When substitutional tantalum on the molybdenum site (next to 6 Mo and 2 Ti) in orthorhombic Ti₂Mo₅ in Fmmm, No. 69 (5% Ta doping) is calculated with PBEsol, the lattice parameter a is 3.131 Å, the b-axis lattice constant is 4.510 Å, the cell parameter along the c axis is 30.65 Å, the ⟨d⟩ from the doped site to its 8 NNs is 2.754 Å and the per-atom volume change ΔV/V_0 is 0.623 %.
We ran r2SCAN on substitutional mercury on the aluminum site in TiSi2-type RuAl₂ (1 out of 16) and found that its lattice parameter a is 4.727 Å, its b-axis lattice constant is 8.035 Å, its cell parameter along the c axis is 8.870 Å, its ⟨d⟩ from the doped site to its 10 NNs is 2.723 Å and its per-atom volume change ΔV/V_0 is 2.245 %.
When Ag substituting for Cd in CdAs2 in I4122 (1 in 8) is calculated with r2SCAN, the lattice parameter a is 8.041 Å, the cell parameter along the c axis is 4.696 Å, the ⟨d⟩ from the doped site to its 4 NNs is 2.660 Å and the per-atom volume change ΔV/V_0 is -0.606 %.
When a free-standing 2D crystal of ordered Mo₀.₅W₀.₅Te₂ is calculated with PBEsol, the lattice parameter a is 3.494 Å, the avg. NN distance r_NN is 2.706 Å, the thickness excluding van der Waals radii is 3.613 Å, the average distance from Mo to its 6 nearest neighbors is 2.706 Å and the average distance from W to its 6 nearest neighbors is 2.710 Å.
We ran PBEsol on tetragonal InAl₂PAs₂ in I4̄m2, No. 119 and found that its lattice parameter a is 4.058 Å, its cell parameter along the c axis is 17.19 Å, its mass density is 4.102 g/cm3, its avg. NN distance r_NN is 2.455 Å and its shortest interatomic distance d_min is 2.410 Å.
We ran PBEsol on substitutional nitrogen on the oxygen site (site 4 of 6) in monoclinic ordered In₀.₅Al₁.₅O₃ in Cm, No. 8 (5.56% N doping) and found that its lattice parameter a is 12.30 Å, its b-axis lattice constant is 3.044 Å, its cell parameter along the c axis is 5.854 Å, its ⟨d⟩ from the doped site to its 4 NNs is 2.054 Å and its per-atom volume change ΔV/V_0 is 0.790 %.
When monoclinic ScAl₃O₆ in Cm, No. 8 is calculated with PBE, the lattice parameter a is 10.93 Å, the b-axis lattice constant is 2.962 Å and the cell parameter along the c axis is 6.390 Å.
We ran PBE on substitutional scandium on the titanium site in rhombohedral TiCoNiSi₃ in R3m, No. 160 (biaxially strained by -1% in the ordered crystal's own (0001) plane, 1 out of 4) and found that its lattice parameter a is 3.802 Å, its cell parameter along the c axis is 19.91 Å, its ⟨d⟩ from the doped site to its 10 NNs is 2.665 Å and its per-atom volume change ΔV/V_0 is 0.979 %.
We ran PBEsol on N substituting for O (4-fold site) in HgZnO2 in R3m (7.14% N) and found that its lattice parameter a is 3.317 Å, its cell parameter along the c axis is 17.76 Å, its ⟨d⟩ from the doped site to its 4 NNs is 1.997 Å and its per-atom volume change ΔV/V_0 is -0.426 %.
We ran PBE on GaAlN2 in P3m1 and found that its lattice parameter a is 3.171 Å and its cell parameter along the c axis is 5.142 Å.
When Pt4SSe3Te4 in P3m1 is calculated with PBE+D3(BJ), the lattice parameter a is 3.898 Å and the cell parameter along the c axis is 19.47 Å.
When trigonal HgCd₂STe₂ in P3m1, No. 156 is calculated with r2SCAN, the lattice parameter a is 4.487 Å and the cell parameter along the c axis is 10.98 Å.
When cubic Ni₃Zn in Pm3̄m, No. 221 is calculated with PBEsol, the lattice parameter a is 3.523 Å.
We ran PBE on orthorhombic InGa₂N₃ in Cmc2₁, No. 36 and found that its lattice parameter a is 3.327 Å, its b-axis lattice constant is 17.52 Å, its cell parameter along the c axis is 5.386 Å, its mass density is 6.267 g/cm3, its avg. NN distance r_NN is 1.998 Å and its average distance from N to its 4 nearest neighbors is 2.045 Å.
When orthorhombic Nb₂WRuN₃ in Imm2, No. 44 is calculated with PBEsol, the lattice parameter a is 4.218 Å, the b-axis lattice constant is 4.252 Å, the cell parameter along the c axis is 8.686 Å, the mass density is 10.93 g/cm3, the avg. NN distance r_NN is 2.117 Å and the shortest interatomic distance d_min is 2.073 Å.
When substitutional germanium on the gallium site (site 3 of 3) in trigonal ordered In₀.₂₅Ga₀.₇₅S in P3m1, No. 156 (8.33% Ge doping) is calculated with PBE+D3(BJ), the lattice parameter a is 3.673 Å, the cell parameter along the c axis is 15.56 Å, the ⟨d⟩ from the doped site to its 4 NNs is 2.462 Å and the per-atom volume change ΔV/V_0 is 0.682 %.
When orthorhombic TiGeSi in F222, No. 22 is calculated with PBE, the lattice parameter a is 4.935 Å, the b-axis lattice constant is 8.471 Å, the cell parameter along the c axis is 8.700 Å, the mass density is 5.428 g/cm3, the avg. NN distance r_NN is 2.596 Å and the shortest interatomic distance d_min is 2.594 Å.
When substitutional phosphorus on the sulfur site in rhombohedral ordered Mg₀.₅Cd₀.₅S₀.₅Se₀.₅ in R3m, No. 160 (1 out of 7) is calculated with PBEsol, the lattice parameter a is 4.191 Å, the cell parameter along the c axis is 20.09 Å, the ⟨d⟩ from the doped site to its 4 NNs is 2.528 Å and the per-atom volume change ΔV/V_0 is 0.403 %.
When substitutional manganese on the iron site (site 1 of 2) in MgZn2-type ScFe₂ (12.5% Mn doping) is calculated with PBEsol, the lattice parameter a is 4.829 Å, the cell parameter along the c axis is 7.876 Å, the ⟨d⟩ from the doped site to its 6 NNs is 2.418 Å and the per-atom volume change ΔV/V_0 is -0.380 %.
We ran r2SCAN+D3(BJ) on substitutional lead on the antimony site (next to 3 Se and 3 Te) in rhombohedral Sb₂SeTe₂ in R3m, No. 160 (1 out of 14) and found that its lattice parameter a is 4.199 Å, its cell parameter along the c axis is 30.16 Å, its ⟨d⟩ from the doped site to its 6 NNs is 3.130 Å and its per-atom volume change ΔV/V_0 is 0.370 %.
When ferroelectric LiNbO₃ in R3c, No. 161 is calculated with PBE, the lattice parameter a is 5.183 Å, the cell parameter along the c axis is 14.00 Å, the mass density is 4.524 g/cm3, the avg. NN distance r_NN is 1.923 Å and the average distance from Nb to its 3 nearest neighbors is 1.884 Å. Measurements on it find a = 5.147, c = 13.856 Å (trigonal, distorted ilmenite type, single crystal) and a density of 4.64 g/cm³ (298 K).
When monoclinic ordered PtGe₀.₁₂₅Si₀.₈₇₅ in Pm, No. 6 is calculated with PBEsol, the lattice parameter a is 5.608 Å, the b-axis lattice constant is 7.239 Å, the cell parameter along the c axis is 5.934 Å, the mass density is 12.62 g/cm3, the avg. NN distance r_NN is 2.426 Å and the conventional-cell β is 90.09 deg.
We ran PBEsol on Bi substituting for Ti in Ba3TaTi2O9 in P2/m (1 in 4) and found that its lattice parameter a is 5.825 Å, its b-axis lattice constant is 4.070 Å, its cell parameter along the c axis is 9.239 Å, its ⟨d⟩ from the doped site to its 6 NNs is 2.267 Å and its per-atom volume change ΔV/V_0 is 7.136 %.
We ran PBE on substitutional cobalt on the platinum site in cubic HfPtSi in F4̄3m, No. 216 (12.5% Co doping) and found that its lattice parameter a is 6.070 Å, its ⟨d⟩ from the doped site to its 8 NNs is 2.528 Å and its per-atom volume change ΔV/V_0 is -1.692 %.